Computed values

[r2SCAN] PbHgZn2Te4 (space group P3m1): conduction-band effective mass = 0.47 mₑ
[PBEsol] V-Cr-Pt compound VCrPt₂ (space group #123) (remark: doubtful: the run may have ended in a false, metastable or unconverged electronic or spin state): net spin moment = 0.00 μB/atom
[PBEsol] Sc4SiGe3 (space group P-1), P-1 order with 50% unlike pairs: ΔEf = -0.90 eV/atom
[MACE-MPA-0 (machine-learned potential)] yttrium platinum zinc oxide (Y₂PtZnO₆) (space group #148): stiffness matrix element C44 = 33.63 GPa, Hill-averaged Poisson ratio = 0.341, longitudinal sound velocity vl (polycrystalline) = 4.845 km s⁻¹, shear sound speed (polycrystalline) = 2.381 km s⁻¹, θD from the mean sound velocity = 342.7 K
[SevenNet-l3i5 (machine-learned potential)] Cu6ZnO8 (space group Fm-3m): lowest zone-centre optic mode frequency (negative when imaginary) = 106.6 1/cm
[GFN1-xTB (tight binding)] CGe₁₃Si₂ (space group #156), +2% biaxial strain in the (0001) plane: density of states within about 0.4 eV of the Fermi energy = 0.143 states/eV per atom, E_strained − E_unstrained = 8.704 meV atom⁻¹, direction-averaged in-plane stress σip (positive for tension) = 2.948 GPa
[PBEsol] Ru-Sn compound RuSn₂ (space group #123): ΔEf = -0.14 eV/atom
[PBEsol] V2MoCrN4 (space group P-6m2): ΔEf = -0.95 eV/atom
[HSE06+D3(BJ)] C₁₂H₁₀CuN₁₂ (space group #2): largest local magnetic moment (spin contribution) = 0.748 μ_B
[GW (G0W0@r²SCAN)] KPH (space group #1): calculated band gap = 3.70 eV
[PET-OMat-S (machine-learned potential)] Sr-Pt-Cu-Zn compound SrPtCuZn (space group #160): bulk modulus K = 52 GPa
[SevenNet-l3i5 (machine-learned potential)] SrNbPS₂ (space group #123): stiffness matrix element C44 = 9.92 GPa, Hill-averaged Poisson ratio = 0.366, longitudinal sound velocity vl (polycrystalline) = 5.439 km s⁻¹, shear sound speed (polycrystalline) = 2.502 km s⁻¹, θD from the mean sound velocity = 294.9 K